Computed values

| crystal | symmetry | system | theory | remark | result |
|---|---|---|---|---|---|
| NbTi2SiC4 | P3m1, no. 156 | (11-20) face, 4.9 Å thick film | HSE06 | doubtful: it includes the strain energy of another functional's geometry | surface energy σ 2.0 J/m² |
| W3ReSe8 | Imm2, no. 44 | - | r²SCAN+rVV10 | - | N(E) within ~0.4 eV of EF 0.203 states/eV per atom |
| iron platinum | C2/m, no. 12 | (100) face, 17.3 Å thick film | PBEsol | - | surface energy σ 2.0 J/m² |
| TiPt3S3TeSe4 | Cm, no. 8 | - | r²SCAN+D3(BJ) | - | mean interatomic distance between selenium and its 3 nearest neighbouring atoms 2.563 Å; mean interatomic distance between tellurium and its 3 nearest neighbouring atoms 2.628 Å |
| BaIrRhGa5 | C2/m, no. 12 | - | PBEsol | - | volume per atom 19 Å³/atom |
| Fe5Co | P-3m1, no. 164 | (11-20) face, 5.9 Å thick film | r2SCAN | - | surface energy σ 2.6 J/m² |
| PdNiGe | P4/nmm, no. 129 | neutral Pd_Ni defect, 24-atom supercell, elemental reference states | HSE06 | doubtful: it includes the strain energy of another functional's geometry | E_form -0.1 eV |
| MgSc2SnO6 | P-3m1, no. 164 | - | HSEsol | - | calculated smallest direct gap 1.858 eV; harmonic average of the effective mass of holes over crystal directions 1.856 mₑ |
| Zr6AlTe2 | P31m | neutral Al interstitial, 27-atom cell, from the pure elements | PET-OMAD-S (machine-learned potential) | doubtful | E_form 2.9 eV |
| Rh6CoPt2 | - | thin film exposing the (100) face, thickness ≈ 11 Å, indices referred to the ordered cell | PBEsol+DMFT | - | largest local d moment surviving at long times in the paramagnet 1.205 Bohr magnetons; largest instantaneous d-shell magnetic moment 1.799 Bohr magnetons; QP mass enhancement 1.610 |
| AgAl6 | I4/mmm | neutral Al vacancy (site 3 of 3), 35-atom cell, Ag-rich | HSE06 | doubtful: it includes the strain energy of another functional's geometry | E_form 0.6 eV |
| 1T-niobium diselenide | - | vanadium dopant on a Nb site, 1/9 substitution | r²SCAN+D3(BJ) | - | N(E) within ~0.4 eV of EF 0.436 states/eV per atom; spin polarization near the Fermi level -0.30 %; max. atomic spin moment ms 1.908 Bohr magnetons |
| Ti4P3 | I-43d | S substituting for P, 1 in 12 | LDA | - | N(E) within ~0.4 eV of EF 0.742 states/eV per atom |
| IrGa4Al | I4/mcm | Ag substituting for Ir, 25% Ag | HSE06 | doubtful: the k-mesh, or the interpolation on it, may be too coarse | N(E) within ~0.4 eV of EF 0.292 states/eV per atom |
| PdNi2Ge2 | P1, no. 1 | In_Pd defect (12-fold site), 1/6 substitution | WC | - | N(E) within ~0.4 eV of EF 0.455 states/eV per atom |
| GeSi7C7Sn | Cm, no. 8 | neutral Sn_Si defect (site 2 of 7), 48-atom supercell, elemental reference states | PBEsol | doubtful: the cell isn't fully relaxed | E_form 2.6 eV |
| Mg2Cd5Te7 | R3m, no. 160 | Cl_Te defect (site 6 of 7), 1/21 substitution | r2SCAN | - | length of lattice vector a 4.625 Å; lattice parameter c 78.95 Å; average distance from the dopant site to its 4 nearest neighbors 2.819 Å; relative change in volume per atom -0.042 % |
| NbCuTe2 | P2_1/m, no. 11 | (010) face, 5.7 Å thick film | r2SCAN | - | surface energy σ 0.5 J/m² |
| Y3Sc7 | C2/m, no. 12 | (100) face, 8.3 Å thick film | PET-OMat-S (machine-learned potential) | - | surface energy σ 1.0 J/m² |
| K4Na2AsBi | P-6m2, no. 187 | Se_Bi defect, 1/4 substitution | mBEEF | doubtful: it includes the strain energy of another functional's geometry | substitution energy -1.2 eV |
| YbZnSn | P6_3mc, no. 186 | - | SOGGA | doubtful: it includes the strain energy of another functional's geometry | heat of formation -0.7 eV/atom |
| FeCo5Ga6 | Immm, no. 71 | (001) face, 18.1 Å thick film | r2SCAN | - | surface energy σ 1.8 J/m² |
| Ga2Al2TeSe5 | P1, no. 1 | - | PBEsol+D3(BJ) | doubtful: it includes the strain energy of another functional's geometry | heat of formation -0.6 eV/atom |
| Cu5Al | P-62m, no. 189 | (10-10) face, 15.3 Å thick film | rVV10 | - | N(E) within ~0.2 eV of EF 0.346 states/eV per atom |
| La4Pt3Au | Pmm2 | neutral La interstitial, 32-atom cell | r2SCAN | - | N(E) within ~0.4 eV of EF 0.731 states/eV per atom |
| CuAl2-type Ta2Ni | I4/mcm, no. 140 | - | optB88-vdW | - | N(E) within ~0.4 eV of EF 0.937 states/eV per atom |
| InAl2BP4 | R3m, no. 160 | neutral O_i defect, 32-atom supercell, elemental reference states | r2SCAN | - | E_form -3.7 eV |
| Au6AgIn3 | P2_1/m, no. 11 | - | PBEsol | - | N(E) within ~0.4 eV of EF 0.300 states/eV per atom |
| Au2Ni3Sn2 | R-3m, no. 166 | - | HSE03 | - | N(E) within ~0.4 eV of EF 0.366 states/eV per atom |
| Y3CuZn2 | P4/mmm, no. 123 | (101) face, 6.6 Å thick film | r²SCAN+D3(BJ)-ATM | - | E_vac − EF 3.7 eV |
| CdAl4P4S | Cm, no. 8 | - | r2SCAN | - | length of lattice vector a 6.750 Å; length of lattice vector b 3.900 Å; lattice parameter c 16.30 Å; D_calc 2.940 g/cm^3; nearest-neighbor distance averaged over all atoms 2.366 Å; mean interatomic distance between phosphorus and its 4 nearest neighbouring atoms 2.384 Å |
| Hf2Co2In | P4/mbm, no. 127 | (100) face, 7.1 Å thick film | r²SCAN+rVV10 | - | surface energy σ 2.2 J/m² |